Computed values

* RuCo8S8 in No. 139: PBEsol density of states within about 0.4 eV of the Fermi level 0.576 states/eV per atom